DFT results

* orthorhombic AgHgTeI in Pmma, orthorhombic: HSE06+D3 calculated band gap 2.09 eV
* bixbyite Al2O3 in Ia-3: DD-r2SCANH calculated band gap 9.32 eV; vs experiment: Al2O3 (hR10, R-3c): band gap 8.7 eV (ceramic, >99% purity)